Computed values

formula, symmetry, functional, formation energy [eV/atom]
CoNiBe2, #123, r²SCAN+rVV10, -0.35
ScRu3B2, #191, DFT (r2SCAN), -0.48
Be2GeO4, R-3, DFT (r2SCAN), -2.48
LiMgBN2, #119, rev-vdW-DF2, -1.03
Cu2GaAlTe4, I-4, r²SCAN+rVV10, -0.36
CdZnSb2, #29, DFT (r2SCAN), -0.09
V2Rh2Ge9, #44, hybrid DFT (HSE06), -0.21
Cr2RuO6, #136, r²SCAN+U, -1.83
Sn2TaSe2, #194, rev-vdW-DF2, -0.48
Mg6Se5S, C2/m, DFT (r2SCAN), -1.49
ScZrNb3C3N2, #160, DFT (r2SCAN), -1.20
Zr3TiNb4O12N4, #1, hybrid DFT (HSE06), -2.62